r2SCAN on HSE06 geometries predicts that the zinc–vacancy complex (Zn_Ga–V_Ga) in GaN (charge -1, spin 3/2, about C1 symmetry, nucleus: Zn with 4 N at 1.97 to 2.04 Å, part of the defect, 1.97 Å from the atom with the most spin) has a zinc-67 nuclear quadrupole coupling constant (NQCC) of 10.6 MHz and a Voronoi spin population of the atom of 0.013 electrons.
DD-PBE0 on HSE06 geometries gives the tungsten–vacancy complex (W_In–V_Zn) in monoclinic InGaZnO4 (P2/m) (Ga and Zn ordered in rows, charge 0, spin 1/2, on the In site with 6 O at a mean 2.19 Å, about C1 symmetry, nucleus: Zn with 5 O at 1.96 to 2.18 Å, 3.19 Å from the atom with the most spin) (remark: sensitive to the k-mesh) a zinc-67 nuclear quadrupole coupling constant (NQCC) of 15.5 MHz and a Voronoi spin population of the atom of 0.007 electrons.
PBEsol on HSE06 geometries gives the magnesium–zinc complex (Mg_Al–Zn_Al) in sapphire (Al2O3) (charge 0, spin 1, about C1 symmetry, nucleus: Zn with 6 O at 1.92 to 2.24 Å, part of the defect, 2.24 Å from the atom with the most spin) (remark: the sign means little, as η is near 1) a zinc-67 nuclear quadrupole coupling constant (NQCC) of -9.56 MHz.
DD-PBE0 on HSE06 geometries gives the iron–zinc complex (Fe_Ga–Zn_Ga) in beta-Ga2O3 (charge +1, spin 3/2, on the Ga site with 4 O at a mean 1.84 Å and the Ga site with 6 O at a mean 2.00 Å, about C1 symmetry, nucleus: Zn with 4 O at 1.88 to 2.07 Å, part of the defect, 3.43 Å from the atom with the most spin) (remark: the ground state is unsure) a zinc-67 nuclear quadrupole coupling constant (NQCC) of 31.6 MHz and a Voronoi spin population of the atom of 0.007 electrons.
PBEsol on HSE06 geometries predicts that the silver–tin complex (Ag_Zn–Sn_Zn) in ZnO (charge +2, spin 1/2, about C1 symmetry, nucleus: Zn with 4 O at 1.94 to 2.00 Å, 3.05 Å from the atom with the most spin) (remark: the sign means little, as η is near 1) has a zinc-67 nuclear quadrupole coupling constant (NQCC) of -6.40 MHz.